{"compound": "TiNb2TaC4", "space_group": "Pmmm", "method": "PBEsol", "phonon-limited resistivity at 300 K [μΩ cm]": 16}
{"compound": "TaNbGe", "space_group": "Fmmm", "method": "PBEsol", "phonon-limited resistivity at 300 K [μΩ cm]": 59}